YGaSe2 [R-3m] / PET-OMat-S (machine-learned potential) / lowest optical phonon at the zone centre (negative if imaginary) 55.38 cm⁻¹
Ba3TiAl2O9 [P-3m1] / PBEsol / volume 12.1 Å³ per atom